First-principles data

Formula; Symmetry; Functional; Result; measured
HfTi2N3; Immm, no. 71; DFT-r2SCAN; "ρ 8.51 g/cc; decomposition energy ΔEd (compound minus competing phases) 32 meV per atom; cohesive energy Ec 6.92 eV per atom; DOS at EF 0.40 per eV per atom"; -
Sr2SiS4; P21/m, no. 11; DFT-r2SCAN; "ρ 3.19 g/cc; decomposition energy ΔEd (compound minus competing phases) -61 meV per atom; cohesive energy Ec 4.69 eV per atom"; density 3.23 g/cm³ (monoclinic, X-ray density)
NiCO3; R-3c; r2SCAN+U; "ρ 4.38 g/cc; decomposition energy ΔEd (compound minus competing phases) -135 meV per atom"; density 4.3886 g/cm³ (X-ray density)
Ho5S4; R-3m; DFT-r2SCAN; "ρ 7.94 g/cc; DOS at EF 0.52 per eV per atom"; -
BaAg4Ge2; Cmmm, no. 65; DFT-r2SCAN; "ρ 7.88 g/cc; decomposition energy ΔEd (compound minus competing phases) 50 meV per atom; cohesive energy Ec 3.26 eV per atom; DOS at EF 0.37 per eV per atom"; -
SrNiSi; P-6m2; DFT-r2SCAN; "ρ 4.49 g/cc; decomposition energy ΔEd (compound minus competing phases) 130 meV per atom; cohesive energy Ec 4.12 eV per atom; DOS at EF 1.00 per eV per atom"; -
SrZnOTe; P63mc, no. 186; DFT-r2SCAN; "ρ 5.25 g/cc; decomposition energy ΔEd (compound minus competing phases) 12 meV per atom; cohesive energy Ec 3.92 eV per atom"; -
PaCu4Al2; I4/mmm, no. 139; DFT-r2SCAN; "ρ 8.69 g/cc; decomposition energy ΔEd (compound minus competing phases) 22 meV per atom; cohesive energy Ec 4.40 eV per atom; DOS at EF 0.51 per eV per atom"; -
Rb2SiP2; Ibam, no. 72; r2SCAN+rVV10; "ρ 2.97 g/cc; decomposition energy ΔEd (compound minus competing phases) -106 meV per atom; cohesive energy Ec 3.32 eV per atom"; -
Ca2Rh3Al; R-3m, no. 166; DFT-r2SCAN; "ρ 6.49 g/cc; decomposition energy ΔEd (compound minus competing phases) 3 meV per atom; cohesive energy Ec 4.66 eV per atom; DOS at EF 0.42 per eV per atom"; -
CsLiBrCl; P4/nmm, no. 129; r2SCAN+rVV10; "ρ 3.57 g/cc; decomposition energy ΔEd (compound minus competing phases) 27 meV per atom; cohesive energy Ec 3.36 eV per atom"; -
CdSn2Bi2; I4/mmm, no. 139; r2SCAN+rVV10; "ρ 7.39 g/cc; decomposition energy ΔEd (compound minus competing phases) 267 meV per atom; cohesive energy Ec 2.40 eV per atom; DOS at EF 0.34 per eV per atom"; -